| Crystal | Case | Method | Remark | Ligand-uptake reaction energy [eV] |
|---|---|---|---|---|
| MgF2(110) slab | reaction Mg* + F* + iPrOH(g) → Mg(OiPr)* + HF(g) at a top Mg atom (originally bonded to 5 F), A = 1.58 nm² per surface cell | HSE06-D3(BJ)//r2SCAN+rVV10 | not checked against measurements | 0.27 |
| HfF4(-111) slab | reaction HfH3* + F* + SiH4(g) → HfH4* + SiH3F(g) at a top Hf atom (originally bonded to 6 F), A = 1.78 nm² per surface cell | r2SCAN+rVV10 | not checked against measurements | 1.03 |
| bare bixbyite Y2O3(111) | reaction Y* + CH3OH(g) → Y(OCH3)* + H* (on O) at a top Y atom (originally bonded to 5 O), 1.94 nm² cell | ωB97M-V//r2SCAN+rVV10 | not checked against measurements; a state may be metastable | -2.39 |
| amorphous ZrF4 | reaction Zr(PMe3)* + PMe3(g) → Zr(PMe3)2* at a top Zr atom (originally bonded to 6 F), A = 1.39 nm² per surface cell | rev-vdW-DF2//r2SCAN+rVV10 | not checked against measurements; a state may be metastable; one site of one small amorphous model | -0.69 |
| GaN (0001) slab carrying 0.75 F per top Ga | reaction Ga* + F* + SiI4(g) → GaI* + SiFI3(g) at a top Ga atom (originally bonded to 3 N and 3 F), A = 1.40 nm² per surface cell | HSE06-D3(BJ)//r2SCAN+rVV10 | not checked against measurements; the polar slab has an unscreened field | -1.60 |
| GaF3(01-12) at its fivefold site | reaction Ga(C2H5)2* + F* + Zn(C2H5)2(g) → Ga(C2H5)3* + ZnF(C2H5)(g) at a top Ga atom (originally bonded to 5 F), 2.01 nm² cell | ωB97M-V//r2SCAN+rVV10 | not checked against measurements; a state may be metastable | 0.53 |
| fluorinated monoclinic ZrO2(-111), with 18.0 F per nm² | reaction Zr* + THF(g) → Zr(THF)* at a top Zr atom (originally bonded to 6 F; already out on the surface, 6.4 Å from its lattice site), in a rebuilt form of the surface, 1.33 nm² cell | ωB97M-V//r2SCAN+rVV10 | not checked against measurements; includes a rearrangement of the surface; the surface has many rebuilt forms, and lower ones may exist; the surface is metastable, as it has a lower form | -1.68 |
| CoCl2(10-14) slab | reaction Co(N2H4)* + N2H4(g) → Co(N2H4)2* at a top Co atom (originally bonded to 5 Cl), A = 1.49 nm² per surface cell | HSE06-D3(BJ)//r2SCAN+rVV10 | not checked against measurements | -1.52 |